| Formula | Symmetry | Case | Functional | Remark | Surface energy relative to the bulk and H2 molecules [J/m²] |
|---|---|---|---|---|---|
| SiGe | R-3m | (11-20) surface, 7.9 Å film, hydrogen-capped | rSCAN | doubtful: it includes the strain energy of another functional's geometry | 0.205 |